{"compound": "TaNbC2", "space_group": "P-6", "system": "biaxial ε∥ = +0.8%, (0001) plane", "method": "r2SCAN", "density of states within about 0.4 eV of the Fermi energy [states/eV per atom]": 0.476, "E(ε) − E(0) [meV/atom]": 1.750, "direction-averaged in-plane stress σip (positive for tension) [GPa]": 2.709}
{"compound": "La4Mn3FeSi4", "space_group": "Pmm2", "method": "PW91", "density of states within about 0.4 eV of the Fermi energy [states/eV per atom]": 0.907, "spin polarization ratio near the Fermi energy [%]": -35.12, "max. atomic spin moment ms [μ_B]": 1.903}
{"compound": "Ta3NbTi2C6", "space_group": "Pm", "method": "PBE", "density of states within about 0.4 eV of the Fermi energy [states/eV per atom]": 0.321}
{"compound": "Pd4Se3S5", "space_group": "R3", "system": "biaxial ε∥ = +0.8%, (0001) plane", "method": "PBEsol", "density of states within about 0.4 eV of the Fermi energy [states/eV per atom]": 0.579, "E(ε) − E(0) [meV/atom]": 0.756, "direction-averaged in-plane stress σip (positive for tension) [GPa]": 1.034}
{"compound": "TiMoGe4", "space_group": "P2/c", "system": "using the TiMoSi4 cell parameters", "method": "r2SCAN+rVV10", "density of states within about 0.4 eV of the Fermi energy [states/eV per atom]": 0.396}
{"compound": "W4Mo3N7", "space_group": "P-6m2", "system": "biaxial ε∥ = -2.4%, (11-20) plane", "method": "r2SCAN", "density of states within about 0.4 eV of the Fermi energy [states/eV per atom]": 0.520, "E(ε) − E(0) [meV/atom]": 30.19, "direction-averaged in-plane stress σip (positive for tension) [GPa]": -20.08}
{"compound": "Ti2W2AlC3", "space_group": "P3m1", "system": "+1.5% biaxial strain in the (0001) plane", "method": "PW91", "density of states within about 0.4 eV of the Fermi energy [states/eV per atom]": 0.304}
{"compound": "AuPtAl4", "space_group": "Cccm", "method": "revPBE", "density of states within about 0.4 eV of the Fermi energy [states/eV per atom]": 0.386}
{"compound": "SrZrRu6Si4", "space_group": "P6/mmm", "system": "at a pressure of 4 GPa", "method": "LDA", "density of states within about 0.4 eV of the Fermi energy [states/eV per atom]": 0.818}
{"compound": "ZrTi3Si8", "space_group": "C222", "system": "biaxial ε∥ = +1.5%, (001) plane", "method": "RPBE", "density of states within about 0.4 eV of the Fermi energy [states/eV per atom]": 0.374}
{"compound": "LiAg3Ir2O6", "space_group": "C2/m", "system": "under uniaxial strain of -3% in the [010] direction, other dimensions fixed", "method": "PBEsol", "density of states within about 0.4 eV of the Fermi energy [states/eV per atom]": 0.584, "max. atomic spin moment ms [μ_B]": 0.000}
{"compound": "MnFeNi2", "space_group": "Pmmm", "system": "+2% biaxial strain in the (001) plane, other dimensions held", "method": "AM05", "density of states within about 0.4 eV of the Fermi energy [states/eV per atom]": 0.967, "max. atomic spin moment ms [μ_B]": 2.973}